Relaxed structures from a DFT study of La on Hf's site next to La on Hf's site in HfSiO4 (I41/amd)

They can include metastable forms, forms that only their symmetry keeps from distorting, and reference structures, such as a clean host or a free molecule. Many lattices were held, and may come from another functional. Learned potentials proposed many of the starting structures, and made any amorphous part.

A supercell with the defect (28 Hf, 2 La, 120 O and 30 Si atoms, net moment 2 μB), relaxed in HSE06:
180
Lattice="9.8718 3.2906 8.9562 3.2906 -9.8718 -8.9562 -3.2906 9.8718 -8.9562" pbc="T T T"
O 0.017 0.442 -16.767
Si 0.004 1.643 -15.674
O 1.212 -1.61 -15.224
O 1.228 1.616 -14.608
Hf 3.288 1.654 -14.17
O 3.286 -0.42 -13.757
O -0.006 3.65 -13.262
Si 3.255 -1.628 -12.676
Hf -0.005 1.623 -12.691
O 2.083 -4.936 -12.255
O 2.081 1.65 -12.284
O 4.506 1.667 -12.272
O 2.04 -1.639 -11.61
O 4.46 -1.619 -11.596
Si 3.302 -4.919 -11.193
Si 3.288 1.657 -11.196
La 0.07 4.987 -11.187
O 6.561 0.441 -10.79
O -0.021 2.698 -10.821
O 6.609 2.854 -10.777
O -0.01 0.322 -10.745
O 3.308 -6.126 -10.111
O 3.289 -3.704 -10.126
O 3.267 0.44 -10.127
O 3.31 2.857 -10.1
Hf 3.296 -8.184 -9.692
Hf 3.216 -1.632 -9.718
Si -0.003 1.553 -9.694
Si 6.584 1.644 -9.697
Hf 3.379 4.925 -9.692
O 1.179 -1.674 -9.297
O 5.229 -1.633 -9.254
O 5.412 4.912 -9.302
O -1.091 5.018 -9.133
O 1.386 4.958 -9.088
O 5.374 -4.911 -8.645
O 1.215 1.631 -8.613
O 5.368 1.631 -8.619
O 7.795 1.65 -8.615
O -1.203 8.274 -8.555
Hf 3.295 -4.93 -8.237
Si 6.447 -1.639 -8.191
Hf 3.29 1.646 -8.211
Si 6.61 4.915 -8.211
Si 0.123 4.952 -8.09
O 3.282 -7.002 -7.786
O 3.25 -2.864 -7.816
O 3.238 -0.42 -7.833
O 3.366 3.699 -7.765
O 3.384 6.147 -7.773
O 6.598 6.135 -7.157
O 6.534 -2.855 -7.121
O 6.553 -0.432 -7.117
O 0.043 3.711 -7.061
O 6.578 3.707 -7.127
O 0.052 6.158 -7.015
Si 3.265 -1.636 -6.771
Hf 6.595 -4.931 -6.724
Hf 0.005 1.639 -6.71
Hf 6.578 1.636 -6.71
Si 3.324 4.927 -6.706
Hf -0.012 8.223 -6.654
O 2.063 -4.944 -6.376
O 4.517 -4.947 -6.367
O 2.08 1.625 -6.289
O 4.503 1.599 -6.289
O 8.636 1.69 -6.287
O 2.068 8.233 -6.3
O 4.496 8.236 -6.303
O 2.051 -1.61 -5.695
O 4.492 -1.6 -5.702
O 8.654 4.891 -5.654
O 8.648 -1.658 -5.571
O 2.103 4.934 -5.633
O 4.523 4.94 -5.613
Si 3.285 -4.966 -5.312
Hf 6.588 -1.649 -5.222
Si 3.292 1.628 -5.213
Si 9.853 1.643 -5.216
Hf 0.008 4.934 -5.179
Hf 6.595 4.908 -5.235
Si 3.276 8.242 -5.228
O 6.539 6.993 -4.906
O 6.614 -6.151 -4.827
O 6.625 -3.728 -4.829
O 0.006 0.441 -4.817
O 6.574 0.413 -4.814
O 6.554 2.836 -4.81
O 0.012 2.864 -4.805
O -0.014 7.022 -4.772
O 3.291 -3.661 -4.349
O 9.913 -3.733 -4.158
O 3.302 2.872 -4.16
O 3.237 7.022 -4.158
O 3.239 9.458 -4.154
O 3.278 0.432 -4.087
O 9.853 0.417 -4.149
O 9.852 2.844 -4.124
Hf 3.276 -1.671 -3.898
Si 6.451 8.225 -3.879
Si 6.716 -4.941 -3.752
Hf 3.309 4.974 -3.752
Hf 9.867 -1.665 -3.718
Si 6.56 1.621 -3.733
Si 0.022 1.655 -3.736
O 5.345 -1.656 -3.354
O 1.222 -1.565 -3.379
O 7.776 -1.669 -3.303
O 1.23 4.938 -3.313
O 5.371 4.92 -3.321
O 7.786 4.864 -3.347
O 5.216 8.231 -2.858
O 7.664 8.226 -2.818
O 7.935 -4.947 -2.693
O 5.345 1.629 -2.659
O 7.775 1.581 -2.658
O 1.247 1.686 -2.671
O 5.585 -4.94 -2.612
Hf 9.842 1.608 -2.255
Hf 3.278 1.791 -2.269
Hf 9.939 -4.951 -2.243
Si 6.548 -1.677 -2.247
Si 6.589 4.813 -2.246
Hf 3.197 8.249 -2.241
O 3.223 -2.462 -1.931
O 9.879 -2.881 -1.835
O 9.854 -0.456 -1.84
O 3.334 3.777 -1.829
O 3.282 6.181 -1.842
O 3.521 -0.121 -1.457
O 6.575 -2.879 -1.154
O 6.533 -0.472 -1.157
O 6.561 3.577 -1.2
O 6.622 5.944 -1.11
O 6.626 10.5 -1.123
Si 9.867 -1.666 -0.765
Hf 6.604 1.582 -0.751
Si 3.307 4.991 -0.743
La 6.528 8.22 -0.711
Si 3.313 -1.537 -0.635
O 4.285 8.236 -0.379
O 11.114 -4.949 -0.33
O 4.471 1.596 -0.327
O 8.63 1.599 -0.336
O 2.057 1.761 -0.325
O 8.655 -1.662 0.318
O 11.084 -1.652 0.3
O 4.509 4.954 0.346
O 4.519 -1.731 0.399
O 8.67 4.88 0.361
Si 9.845 1.631 0.737
Hf 6.59 -1.674 0.761
Si 3.235 1.649 0.77
Hf 6.597 4.905 0.767
Hf 6.576 11.535 0.767
O 6.545 2.819 1.141
O 6.564 0.401 1.162
O 6.573 6.926 1.354
O 6.555 9.518 1.355
O 3.277 0.428 1.825
O 9.853 0.42 1.801
O 9.85 2.845 1.818
O 3.307 2.866 1.824
Hf 9.871 -1.657 2.176
Si 6.559 1.621 2.237
Si 6.586 8.222 2.319
O 5.373 4.874 2.673
O 7.816 4.876 2.658
O 5.355 1.636 3.323
O 7.78 1.634 3.309
O 7.809 8.228 3.386
Hf 9.845 1.662 3.702
Si 6.604 4.916 3.732
O 9.839 -0.416 4.051
O 6.631 3.706 4.818
Hf 6.583 1.652 5.229
O 8.671 1.665 5.623
O 8.692 4.966 6.303
Si 9.9 1.758 6.693
O 9.921 2.991 7.741
